According to r2SCAN+rVV10 with HSE06 band edges, monoclinic hafnium triselenide (101)/orthorhombic HfGeTe$_{4}$(010) has a valence band lineup (HfSe$_{3}$ measured from HfGeTe$_{4}$) of -0.44 eV and a conduction band lineup (HfSe$_{3}$ measured from HfGeTe$_{4}$) of -0.26 eV. At the r2SCAN+rVV10 level, P-4m2 InGaAs2(100) [zincblende (110)] on Fd-3m Ge(110) (remark: not checked against measurements) shows a valence band lineup (InGaAs$_{2}$ measured from Ge) of -0.42 eV and a conduction band lineup (InGaAs$_{2}$ measured from Ge) of -0.55 eV. According to HSE06 hybrid DFT, tetragonal copper gallium telluride (110)/tetragonal cadmium tin phosphide (110) (remark: not checked against measurements) has a valence band lineup (CuGaTe$_{2}$ measured from CdSnP$_{2}$) of 0.60 eV and a conduction band lineup (CuGaTe$_{2}$ measured from CdSnP$_{2}$) of 0.60 eV. At the r2SCAN+rVV10 level, cubic gallium antimonide (110)/tetragonal InGaAs$_{2}$(112) [zincblende (110)], fit 2 (remark: not checked against measurements) shows a valence band lineup (GaSb measured from InGaAs$_{2}$) of 0.55 eV and a conduction band lineup (GaSb measured from InGaAs$_{2}$) of 0.61 eV. At the HSE06 hybrid DFT level, cubic aluminum arsenide (110)/tetragonal copper gallium diselenide (110), fit 3 (remark: this method missed its lab check) shows a valence band lineup (AlAs measured from CuGaSe$_{2}$) of -0.07 eV and a conduction band lineup (AlAs measured from CuGaSe$_{2}$) of 0.53 eV. According to r2SCAN+rVV10 with HSE06 band edges, I41/amd TbVO4(110) on Pn-3m Cu2O(111) (remark: 4f levels left out) has a valence band lineup (TbVO$_{4}$ measured from Cu$_{2}$O) of -3.11 eV and a conduction band lineup (TbVO$_{4}$ measured from Cu$_{2}$O) of -0.60 eV. According to r2SCAN+rVV10 with HSE06 band edges, orthorhombic BaCu$_{2}$S$_{2}$(100)/orthorhombic SrCaGe(001) has a valence band lineup (BaCu$_{2}$S$_{2}$ measured from SrCaGe) of -1.52 eV and a conduction band lineup (BaCu$_{2}$S$_{2}$ measured from SrCaGe) of -0.35 eV. At the r2SCAN+rVV10 with HSE06 band edges level, P-3m1 SrZn2As2(10-11) on P63mc GaN(10-10) shows a valence band lineup (SrZn$_{2}$As$_{2}$ measured from GaN) of 2.09 eV and a conduction band lineup (SrZn$_{2}$As$_{2}$ measured from GaN) of -0.02 eV. At the r2SCAN+rVV10 with HSE06 band edges level, orthorhombic strontium hafnate (001)/rhombohedral Ba$_{3}$Nb$_{2}$O$_{8}$(01$\bar{1}$2) shows a valence band lineup (SrHfO$_{3}$ measured from Ba$_{3}$Nb$_{2}$O$_{8}$) of 0.49 eV and a conduction band lineup (SrHfO$_{3}$ measured from Ba$_{3}$Nb$_{2}$O$_{8}$) of 0.05 eV. At the r2SCAN+rVV10 with HSE06 band edges level, orthorhombic scandium(III) telluride (001)/cubic rubidium hexachlorotellurate (110) shows a valence band lineup (Sc$_{2}$Te$_{3}$ measured from Rb$_{2}$TeCl$_{6}$) of 3.05 eV and a conduction band lineup (Sc$_{2}$Te$_{3}$ measured from Rb$_{2}$TeCl$_{6}$) of 0.30 eV. According to r2SCAN+rVV10 with HSE06 band edges, F-43m SiGe(110) on Fd-3m ZnAl2S4(110) has a valence band lineup (SiGe measured from ZnAl$_{2}$S$_{4}$) of 1.59 eV and a conduction band lineup (SiGe measured from ZnAl$_{2}$S$_{4}$) of -0.82 eV. At the r2SCAN+rVV10 with HSE06 band edges level, cubic gallium antimonide (110)/cubic bismuth orthosilicate (110) shows a valence band lineup (GaSb measured from Bi$_{4}$Si$_{3}$O$_{12}$) of 2.98 eV. At the r2SCAN+rVV10 with HSE06 band edges level, Fm-3m RbBr(100) on R-3m Ba2NF(10-14) shows a valence band lineup (RbBr measured from Ba$_{2}$NF) of -3.65 eV and a conduction band lineup (RbBr measured from Ba$_{2}$NF) of -0.12 eV. At the r2SCAN+rVV10 with HSE06 band edges level, P63mc AlN(10-10) on R-3 CaMgC2O6(10-14) shows a valence band lineup (AlN measured from CaMgC$_{2}$O$_{6}$) of 2.01 eV and a conduction band lineup (AlN measured from CaMgC$_{2}$O$_{6}$) of 0.46 eV. According to r2SCAN+rVV10 with HSE06 band edges, cubic strontium zirconate (100)/cubic lead telluride (100) has a valence band lineup (SrZrO$_{3}$ measured from PbTe) of -2.13 eV. At the r2SCAN+rVV10 with HSE06 band edges level, orthorhombic strontium zirconate (010)/tetragonal lanthanum oxyfluoride (001) shows a valence band lineup (SrZrO$_{3}$ measured from LaOF) of -0.73 eV and a conduction band lineup (SrZrO$_{3}$ measured from LaOF) of -1.82 eV. At the HSE06 hybrid DFT level, cubic indium phosphide (110)/cubic indium arsenide (110) shows a valence band lineup (InP measured from InAs) of -0.43 eV. According to r2SCAN+rVV10 with HSE06 band edges, P-3m1 Tm2O2S(0001) on R-3m RbLaS2(0001) (remark: 4f levels left out) has a valence band lineup (Tm$_{2}$O$_{2}$S measured from RbLaS$_{2}$) of -2.84 eV and a conduction band lineup (Tm$_{2}$O$_{2}$S measured from RbLaS$_{2}$) of -2.14 eV. According to r2SCAN+rVV10 with HSE06 band edges, P63mc CdSe(11-20) on Cmme Pb2OClF(001) has a valence band lineup (CdSe measured from Pb$_{2}$OClF) of 1.24 eV and a conduction band lineup (CdSe measured from Pb$_{2}$OClF) of -0.64 eV. At the HSE06 hybrid DFT level, tetragonal zinc silicon arsenide (100)/tetragonal zinc germanium arsenide (100), fit 3 (remark: not checked against measurements) shows a valence band lineup (ZnSiAs$_{2}$ measured from ZnGeAs$_{2}$) of -0.22 eV and a conduction band lineup (ZnSiAs$_{2}$ measured from ZnGeAs$_{2}$) of 0.42 eV. At the r2SCAN+rVV10 with HSE06 band edges level, I-43m Li3NbO4(100) on P4mm PbTiO3(210) shows a valence band lineup (Li$_{3}$NbO$_{4}$ measured from PbTiO$_{3}$) of -1.72 eV and a conduction band lineup (Li$_{3}$NbO$_{4}$ measured from PbTiO$_{3}$) of 0.91 eV. According to r2SCAN+rVV10 with HSE06 band edges, cubic lead sulfide (100)/tetragonal InGaP$_{2}$(100) [zincblende (110)] has a valence band lineup (PbS measured from InGaP$_{2}$) of 0.27 eV. At the HSE06 hybrid DFT level, cubic gallium arsenide (110)/tetragonal silver indium sulfide (110) (remark: not checked against measurements) shows a valence band lineup (GaAs measured from AgInS$_{2}$) of 0.89 eV and a conduction band lineup (GaAs measured from AgInS$_{2}$) of 0.77 eV. According to r2SCAN+rVV10 with HSE06 band edges, I41/amd TiO2(101) on P3221 SiO2(10-10) has a valence band lineup (TiO$_{2}$ measured from SiO$_{2}$) of 0.37 eV and a conduction band lineup (TiO$_{2}$ measured from SiO$_{2}$) of -3.91 eV.